First-principles data

Bi1 Mn1 Sb1 Te4, 2D sheet / GGA-PBEsol / CBM depth below vacuum: 4.12 eV
monoclinic Al2 As1 Ga2 P1 Sb2 (No. 6) / GGA-PBE / Voigt–Reuss–Hill shear modulus: 32.93 GPa / Hill Young's modulus E_H: 82.53 GPa / highest zone-center phonon frequency of the computed cell: 358.6 cm-1 / formation energy referenced to the Pm phases of AlGaPSb and AlGaAsSb: 2.454 meV/atom / Poisson's ratio ν_H in the Hill approximation: 0.253 / Vickers hardness (empirical model): 4.972 GPa